crystal & system & method & remark & energy relative to the bulk β (C2/m) phase and free H2O at 0 K [meV per cation] \\
\hline
free-standing (100) nanosheet of β-Ga2O3 (C2/m) containing 6 layers of cations & indexed on a 12.2 × 3.0 × 5.8 Å cell, 2×1 cell, with 2 H2O taken up on each face per 35 Å² cell & PBEsol on r2SCAN+rVV10 geometries & not checked against measurements & -6.1 \\